Calculated properties

RPBE run on (001) PrRu2P2 surface (space group I4/mmm) finished: RPBE molecular adsorption energy of N2 = -0.47 eV
HSE06 hybrid DFT run on LiAc2TaO6 (space group R-3) finished: computed band gap = 5.85 eV
r2SCAN+rVV10 run on LaNi2Si2 (space group I4/mmm) finished: formation energy per atom = -0.79 eV per atom
r2SCAN+rVV10 run on ThP2 (space group P21/m), (201) surface finished: specific surface energy = 1.13 J/m2
r2SCAN meta-GGA run on Os4B5 (space group P63/mmc) finished: V/N = 9.9 Å3/atom
r2SCAN meta-GGA run on NbP (space group I41md), (001) surface finished: specific surface energy = 2.40 J/m2
r2SCAN meta-GGA run on Na2BaMg(PO4)2 (space group P-3) finished: density = 3.90 g/cm^3, energy above the convex hull of competing phases = -28 meV/atom, atomization energy per atom = 5.34 eV per atom
r2SCAN+rVV10 run on ZrGe2N4 (space group R-3m) finished: density = 5.80 g/cm^3, energy above the convex hull of competing phases = 100 meV/atom, atomization energy per atom = 5.43 eV per atom
HSE06 hybrid DFT run on LiRhO2 (space group I41/amd) finished: computed lowest direct bandgap = 2.15 eV
r2SCAN meta-GGA run on Sm3Sc3IrPd2 (space group P-62m), interstitial H (remark: 4f moments left out) finished: binding energy Eb of one inserted H atom = 0.69 eV, relaxation volume of one H interstitial = 2.5 Å3, change in total cell magnetisation on addition of one hydrogen atom = 0.00 Bohr magnetons
r2SCAN meta-GGA run on Li2PdH6 (space group Fm-3m) finished: computed band gap = 2.51 eV
r2SCAN+rVV10 run on Rb2BiCl4F (space group Cmcm) finished: formation energy per atom = -2.02 eV per atom